Calculated properties

Calculations on Sr on Pb's site in rock-salt PbSe [Fm-3m] with DD-RSH-CAM yield a closest strontium–selenium distance, charge state 0 of 3.07 Å and a Sr displacement from the ideal lattice site, charge state 0 of 0.00 Å.
With r²SCAN, we obtain for Zn2SnO4 (P4122) with 6.25% of the Zn sites occupied by Ti (1.5×10²¹ cm⁻³) (dopants: neutral and periodic, site neighbors: 6 O, lattice: undoped r2SCAN, site symmetry: 2, SOC: off) (remark: not checked against measurements) a host-core-aligned shift of the valence band maximum (VBM) with doping of -0.093 eV, a Bloch spectral weight of the VB edge of 87 %, an atom-projected weight of Ti at the valence band edge E_V of 0.2 %, a VBM exchange splitting ΔE_ex (minority − majority) of 0.001 eV, a change in CBM energy due to doping, with the host atom cores as reference of -0.007 eV and a spectral weight retained by the conduction band edge of 97 %.
With r2SCAN+rVV10, we obtain for the band of the O-H stretch of OH bonded to Ru and Si (one mode per cell) at the reacting site after the step O-Ru(C5H5)* + H2O → O-Ru(OH)* + CpH (earlier: RuCp2 binds at O-H and loses Cp as CpH) on (101)-oriented alpha-cristobalite SiO2 with 4.9 Q3 Si-OH surface sites per nm² (cell covering 1.6 square nanometres) (remark: the product may have lower forms) an avg. bond length (stretching bonds) of 0.969 Å and an interatomic force constant along the bond axis, from the Cartesian Hessian of 46.4 eV/Å².
Calculations on F_O-F_O in rutile TiO2 [P4_2/mnm, no. 136] (charge 0, spin 1, about C2 symmetry, nucleus: O with 3 Ti at 1.87 to 2.03 Å, 2.03 Å from the atom with the most spin, mean of 2 alike) with HSE (remark: the sign means little, as η is near 1) yield a ¹⁷O quadrupole coupling constant of 1.30 MHz and an asymmetry parameter η of 0.95.
Calculations on V_O+H near the a-Al2O3/SnO(001) interface (within SnO, 2.7 Å from interface no. 1) with HISS (remark: one site in one model; includes a wider rearrangement of the stack; the passivant doesn't stay bonded at the defect; an unsure charge correction; its depth differs with its charge; not checked against measurements) yield a hydrogen binding energy referenced to the free atom (Fermi energy at the SnO valence-band maximum, positive if favourable) of 3.18 eV, a BE w.r.t. free H atom (positive = bound, midgap E_F in SnO) of 2.98 eV and an energy gain on capture of a neutral H atom from vacuum (Fermi level at the SnO conduction-band minimum, positive if exothermic) of 2.78 eV.
Calculations on an O atom (neighbours Ga at 1.83 Å (which has 4 O), Ga at 1.84 Å (4 O), In at 2.17 Å (5 O)) in InGaZnO4 (amorphous, quench rate = 270 K/ps) (defect-free quenched configuration #6, spectral broadening 1 eV, measured ZnO peak used as the energy calibration standard) with r2SCAN with half a core hole (remark: not checked against measurements; a learned potential made the glass) yield a maximum cross-section σ_max of the 1st of 2 O K-edge absorption peaks of 1.04 Mb and an absolute height of the 2nd of 2 peaks in the oxygen K-edge absorption spectrum of 1.25 Mb.
With ωB97M-V//ωB97X-D3(BJ), we obtain for the product-side complex in the gas-phase protolytic ligand exchange PtF6 + CH3OH → Pt(CH3O)F5 + HF (triplet state) (remark: not checked against measurements; strong spin-orbit coupling is left out) an enthalpy change from the free reactants at 298 K of -190.8 kJ/mol.
With GGA-PBEsol, we obtain for the band of the skeletal bend at Mo bonded to Cl and three O (mixed with the skeletal bend at Y bonded to six O; Y-O stretch of O bonded to Mo and Y; 2 modes per cell) at the reacting site after the step O-H* + MoO2Cl2 → O-MoO2Cl* + HCl on hydroxylated bixbyite Y2O3(111), with 3.1 bridging OH per nm² (1.9 nm² cell) (remark: such values missed their lab check in r2SCAN+rVV10; the product may have lower forms) an ω_harm (intensity-weighted mean) of 323 cm⁻¹.
With PBEsol on rescaled r2SCAN geometries, we obtain for F migration by the interstitial mechanism in VC [Fm-3m] (at rest F takes a site of C and pushes that atom out) (remark: not checked against measurements; run without spin, though r2SCAN would give the crystal moments; the small cell strains the saddle, raising its energy; a lower path may have been missed) a migration barrier for 3D diffusion without ZPE correction of 3.84 eV and an energy barrier to diffusion in 3D with zero-point vibrational energy from r2SCAN of 3.85 eV.
Calculations on a surface Ga atom (bonded to 3 O, and to O of the adsorbate; 0.1 Å above the adsorbate-free surface's top heavy atom) beside intact adsorbed hexafluoroacetylacetone (enol) on clean β-Ga2O3(010) surface (areal coverage of 0.73 per square nanometer) with r2SCAN on r2SCAN+rVV10 geometries (remark: the surface is metastable, as it has a lower form; at best metastable, as a reacted form is lower; a bond of the surface opens) yield a ground-state Bader charge of Ga of 1.88 e and a net Bader charge of the core-ionized gallium atom, core-hole charge included of 2.26 e.
Calculations on a C atom (bonded to 3 H and N; one of 6 alike) of intact adsorbed ZrCp(NMe2)3 on clean Ge(100)-p(2×2) surface with asymmetric dimers (areal coverage of 0.78 per square nanometer) with HSE06 ΔSCF on r2SCAN+rVV10 geometries (remark: its lab check passed, but had no case like this) yield a C 1s binding energy (referenced to the vacuum level of the adsorbate-free surface, calibrated to one measured line) of 290.83 eV.
With r2SCAN ΔSCF on r2SCAN+rVV10 geometries, we obtain for a Zr atom (bonded to 4 Cl, and to 2 Ge of the surface) of intact adsorbed ZrCl4 on bare Si0.5Ge0.5(100), with buckled dimers (p(2×2)) (coverage 0.82 per nm²) (remark: not checked against measurements; one random arrangement of the alloy; less sure for a transition metal in a compound) an initial-state contribution to the Zr 3d5/2 core-level shift relative to Zr bonded to 4 Cl in gas-phase ZrCl4 of 0.15 eV.
With ωB97X-D3(BJ), we obtain for the gas-phase oxidative addition MoCp2 + GeH4 → MoH(GeH3)Cp2 a S(TS) − S(separated reactants) at 298 K and 1 bar on the triplet path of -142.8 J/(mol K) and a zero-point vibrational energy (ZPVE) contribution to the enthalpy of activation from the isolated reactants on the triplet surface of 5.6 kJ/mol.
Calculations on a regular Hf–O bond near the HfO2/Ge(001) interface (1.8 Å into the amorphous HfO2 from interface 1, the upper (001) face of Ge against HfO2, total charge 0, reaction: among the atoms of Hf-O + HF, a step that breaks O-Hf, O-Hf, O-Hf, O-Hf, Hf-O and O-H and forms O-Hf and O-H) with HSE (remark: one path at one site in one model; not checked against measurements) yield an E_FS − E_IS of -0.60 eV.
Calculations on an ordered monolayer of the amine C8H19N (R-NH2 → RNH2*, R = octyl) on pristine Ag(111) with r2SCAN+rVV10 on rev-vdW-DF2 geometries (remark: not checked against measurements; a small difference, which magnifies errors; at one density or more, not every molecule is bonded to the surface) yield a reaction energy ΔE_r per molecule inserted into the monolayer (from 3.97 to 4.63 molecules/nm², negative if downhill) of -1.0 eV and a reaction energy ΔE_r per molecule inserted into the monolayer (from 4.63 to 5.56 molecules/nm², negative if downhill) of -1.7 eV.
Calculations on an F atom (in ClF, which has no bond to the surface; bonded to Cl; accepting an H bond from O) of reacted ClF3 (split into ClF (with no bond to the surface) and 2 × F (on Hf)) on amorphous HfO2 with 6.7 OH per nm² (coverage 0.84 per nm²) with r2SCAN ΔSCF on r2SCAN+rVV10 geometries (remark: not checked against measurements; one small patch, and a learned potential made the glass; other products may be lower) yield a F 1s initial-state CLS relative to the F bonded to Cl in the free ClF3 molecule, mean of 3 such atoms of -1.82 eV.